Computed values

According to DFT (LDA), SnGe (space group No. 156) (pressure: 4.5 GPa) has a volume per atom of 25.5 Å^3/atom.
According to PET-OMAD-S (machine-learned potential), MoW$_2$Nb (space group No. 216) (remark: without LO-TO splitting) has a highest Γ-point phonon frequency of 238 cm⁻¹.
At the MACE-MPA-0 (machine-learned potential) level, Al$_2$MgSeSTe$_2$ (space group No. 1) shows a volume per atom of 29.0 Å^3/atom.
According to DFT-r2SCAN, SnTiS$_2$Te$_2$ (space group No. 5) has a volume per atom of 36.1 Å^3/atom.
At the vdW-DF3-opt2 level, Al$_2$CaSb$_2$ (space group No. 166) (same cell size and shape as CaAl$_2$As$_2$) shows a calculated E$_g$ of 0.00 eV.
According to HSE06+D3(BJ), LaCa$_2$P$_2$ (space group No. 166) has a volume per atom of 30.6 Å^3/atom.
At the MACE-MPA-0 (machine-learned potential) level, Ta$_2$AlScO$_8$ (space group No. 10) shows a bulk modulus B$_0$ of 201 GPa.
According to HSEsol, Sr3AsClBr2 (space group P4/mmm) has a calculated smallest direct gap of 2.150 eV, a hole effective mass m$_h$* harmonically averaged over directions of 0.379 m_e, a polycrystalline shear modulus in the Voigt-Reuss-Hill approximation of 21.76 GPa, a modulus of elasticity (Hill average) of 53.89 GPa, a stiffness matrix element C11 of 85.48 GPa and a stiffness matrix element C12 of 10.16 GPa.
At the DFT-HSE06 level, CuNi$_2$Zr (space group No. 139) shows a volume per atom of 13.3 Å^3/atom.
At the LAK level, V2SiGe (space group P21) shows a mean density of states in a window of roughly ±0.4 eV centred on E$_F$ of 0.527 states/eV per atom.
At the PET-OMat-S (machine-learned potential) level, La2Mn2O3Te2 (space group Immm) shows a frequency of the lowest Γ-point optical mode (negative values denote imaginary frequencies) of 38.92 cm⁻¹.
At the DFT-PBEsol level, MoSi2-type AlCr$_2$ (ε$_{biax}$ = +1.6% in the (110) plane, all other strains zero) shows a frequency of the lowest Γ-point optical mode (negative values denote imaginary frequencies) of 201.6 cm⁻¹.